First-principles data

Task: estimate the r²SCAN result for LaPt3S4 [Pm-3n].
Answer: formation energy per atom -1.08 eV per atom

Task: estimate the r²SCAN result for SrMgCuGe2 [I-4m2].
Answer: formation energy per atom -0.45 eV per atom

Q: What does r²SCAN give for NbW3Mo8 [Cmmm]?
A: The formation energy per atom is -0.03 eV per atom.

Q: What does r²SCAN give for LaMgPd4 [F-43m]?
A: The formation energy per atom is -0.70 eV per atom.